DFT results

With DFT (r2SCAN), we obtain for a neutral oxygen self-interstitial in Ba3SbO6 [R-3, #148] (cell size N_atoms = 30) a largest displacement of a host atom of 0.848 Å. Calculations on NbWRuCo5 [Pmm2, #25] with rev-vdW-DF2 yield an electronic density of states near the Fermi level (within about 0.4 eV) of 0.972 states/eV per atom. Calculations on a neutral gallium self-interstitial in In5GaP3As3 [Pm, #6] (24-atom host supercell, chemical potentials taken from the elemental phases) with hybrid DFT (HSE06) (remark: doubtful: it includes the strain energy of another functional's geometry) yield an E_f of 2.82 eV. With DFT (r2SCAN), we obtain for Pd2Ag7 [P-62m, #189] an electronic density of states near the Fermi level (within about 0.4 eV) of 0.278 states/eV per atom. Calculations on a neutral Pd vacancy (next to 2 Au, 8 Pd and 2 Pt) in PtPd6Au [P4/mmm] (32-atom cell, from the pure elements) with r²SCAN+SOC (remark: doubtful: it includes the strain energy of another functional's geometry) yield an E_f of 1.16 eV. Calculations on neutral antisite scandium on the lanthanum sublattice in Mg6LaSc [P4/mmm, #123] (32-atom host supercell, chemical potentials taken from the elemental phases) with hybrid DFT (HSE06) (remark: doubtful: it includes the strain energy of another functional's geometry) yield an E_f of 0.64 eV. Calculations on BaPdGe3 [I4mm, #107] with DFT (r2SCAN) yield a volume of 21.8 Å^3/atom. Calculations on LaRh2P2 [I4/mmm] with PET-OMAD-S (machine-learned potential) yield a volume of 16.6 Å^3/atom. With r²SCAN+D3(BJ), we obtain for the (001) facet of cesium tetrahydridoborate (CsBH4) [F-43m, #216] (3.6 Å slab) a γ_surf of 0.14 J m⁻². With r²SCAN+SOC, we obtain for the (100) facet of LaZrNbN3 [P21/m, #11] (11.2 Å slab) an electronic density of states near the Fermi level (within about 0.2 eV) of 0.385 states/eV per atom. Calculations on the (100) facet of Y2Pt2Sn [P4/mbm, #127] (3.8 Å slab) with N12 yield a work function Φ of 3.10 eV. Calculations on the (11-20) facet of Cs3RbK2Sb2 [P3m1, #156] (9.2 Å slab) with DFT-PBEsol yield an E_vac − E_VBM of 2.46 eV. Calculations on a neutral oxygen self-interstitial in sodium orthotitanate (Na4TiO4) [P-1, #2] (cell size N_atoms = 36) with EV93 yield a theoretical widest band gap in the vicinity of the Fermi level of 3.795 eV and a theoretical highest occupied to lowest unoccupied eigenvalue gap of 3.795 eV. Calculations on Ti2VSi2Ge [Cmmm, #65] with hybrid DFT (HSE06) yield a volume of 14.3 Å^3/atom. With DFT (r2SCAN), we obtain for a neutral hafnium monovacancy in Ba3Hf2VO9 [P-3m1, #164] (cell size N_atoms = 30) an average outward movement of the atoms coordinating the defect site of 0.173 Å and a largest displacement of a host atom of 0.216 Å. Calculations on neutral interstitial copper in titanium orthosilicate (TiSiO4) [P63mc, #186] (cell size N_atoms = 36) with hybrid DFT (HSE06) (remark: doubtful) yield a theoretical widest band gap in the vicinity of the Fermi level of 1.929 eV.